First-principles data

fluorinated β-Ga2O3(010), θ(F) = 11.6 nm⁻², ligand transfer F* + SiCl(CH3)3 → Cl* + SiF(CH3)3, which hands Cl to a top Ga atom (originally bonded to 3 F and 2 O), 1.37 nm² cell by rev-vdW-DF2//r²SCAN+rVV10 (remark: not checked against measurements; the surface is metastable, as it has a lower form) => energy of the most strongly bound state found relative to the separated reactants -1.67 eV, reaction energy from the most strongly bound state found to the separated products 0.93 eV